First-principles data

compound & case & functional & remark & vibrational frequency in the harmonic approximation [cm⁻¹] & ν̃_harm with H replaced by ²H [cm⁻¹] \\
\hline
hydroxylated (101) face of α-cristobalite SiO2 with 4.9 OH nm⁻² present as single silanols & band of the Hf-O stretch of OH bonded to Hf (mixed with the Hf-O stretch of O bonded to Hf and Ti; Hf-O stretch of OH bonded to Hf and Ti; one mode per cell) at the reacting site after the step Hf-O-H* + TiCl4 → Hf-O-TiCl3* + HCl (earlier: HfCl4 binds at O-H and loses Cl as HCl, then H2O replaces the grafted group's Cl with OH, releasing HCl (three times)), cell area 1.6 nm² & r²SCAN+rVV10 & such values missed their lab check in r2SCAN+rVV10; the product may have lower forms; less sure, as it couples to atoms that were held & 634 & 621 \\